Q: What does PBEsol on HSE06 geometries give for Cu on Ti's site in rutile TiO2 in P42/mnm (charge 0, spin 3/2, about C1 symmetry, nucleus: Cu with 6 O at 1.96 to 1.99 Å, part of the defect and with the most spin) (remark: transition-metal guests' couplings missed their lab check; a lower, rearranged state exists; the orbital term is left out, and may be large)?
A: The b(⁶³Cu) in A∥ = a + 2b is -6.26 MHz.